Li2Zn3Ge3P4S4 (space group P-4) by HSE => calculated band-gap energy 2.5 eV
Ca3MgGeN4 (space group Pnna) by TASK => calculated band-gap energy 3.5 eV
Ag$_{2}$CdGeS$_{4}$ (space group Pna2$_{1}$, No. 33) by HSE => calculated band-gap energy 2.0 eV; vs expt.: band gap 2.32 eV (orthorhombic, Pna2_1)
wollastonite-2M (calcium metasilicate) by DD-r²SCANH => calculated band-gap energy 8.8 eV
CdZnSiSe$_{4}$ (space group P222, No. 16) by r²SCANh => calculated band-gap energy 2.4 eV
AgCuInGaTe$_{4}$ (space group I-4, No. 82) by HSE => calculated band-gap energy 1.1 eV
Y2Zr2O7 (space group Fd-3m) by DD-r²SCANH with spin-orbit coupling => calculated band-gap energy 5.3 eV
Cu$_{2}$WSe$_{4}$ (copper tungsten selenide) (space group I-42m, No. 121) by HSE => calculated band-gap energy 2.0 eV
ZnSnN$_{2}$ (zinc tin nitride) (space group Pmc2$_{1}$, No. 26) by HSE => calculated band-gap energy 1.4 eV
WS$_{2}$ (tungsten disulfide) (space group P31m, No. 157) by DD-RSH-CAM with spin-orbit coupling => calculated band-gap energy 0.7 eV; vs expt.: WS2 (P63/mmc): band gap 1.3 eV (single crystal, p-type)
GeOS (space group I212121) by r²SCANh => calculated band-gap energy 3.6 eV
AgInS2 (space group P3m1) by r²SCAN => calculated band-gap energy 1.2 eV; vs expt.: AgInS2 (phase not stated): band gap 1.87 eV (approximate)
HfCu4Si2 (space group P42/mnm) by r²SCAN => calculated band-gap energy 0.0 eV
TiNbB$_{4}$ (space group Immm, No. 71) by r²SCAN => calculated band-gap energy 0.0 eV
Li$_{5}$Al$_{3}$B$_{2}$Te$_{10}$ (space group I-4, No. 82) by B3LYP => calculated band-gap energy 3.2 eV
Sr$_{2}$GaTaO$_{6}$ (strontium gallium tantalate) (space group I4/m, No. 87) by r²SCAN => calculated band-gap energy 4.6 eV
Bi$_{2}$MgO$_{4}$ (space group P4$_{2}$/mbc, No. 135) by r²SCAN => calculated band-gap energy 2.8 eV
Ni$_{4}$Zn$_{3}$Al (space group I4/mmm, No. 139) by r²SCAN => calculated band-gap energy 0.0 eV
MnRhBi$_{3}$ (space group Cmmm, No. 65) by r²SCAN+rVV10 => calculated band-gap energy 0.0 eV
Li2CaNb4O8 (space group P-62m) by HSE => calculated band-gap energy 2.2 eV
Bi$_{2}$Ti$_{2}$O$_{7}$ (bismuth pyrotitanate) (space group P2$_{1}$, No. 4) by r²SCANh => calculated band-gap energy 3.7 eV; vs expt.: Bi2Ti2O7 (Fd-3m): band gap 3.0 eV
Al$_{2}$GeSe (space group I-42d, No. 122) by HSE => calculated band-gap energy 1.8 eV
Re$_{6}$OsIr (space group Pmm2, No. 25) by r²SCAN => calculated band-gap energy 0.0 eV
Li$_{5}$Nb$_{5}$Rh$_{5}$Tl$_{2}$In$_{3}$ (space group C2, No. 5) by r²SCAN+rVV10 => calculated band-gap energy 0.8 eV